First-principles data

r2SCAN on r2SCAN+rVV10 geometries gives the reaction Si-O + NH3 → Si-NH2 + H-O of one molecule with one Si-O bond in amorphous HfSiO4 (at one 1.62 Å bond picked as typical, with the attacked Si bonded to 4 O, and the leaving O to 2 Si at an angle of 138° to the bond) (remark: not checked against measurements; a learned potential made the glass; other bonds change too; the search is unsure in glasses with a metal) an energy of the molecule beside the bond before it reacts (relative to the free gas and the empty glass) of 0.13 eV.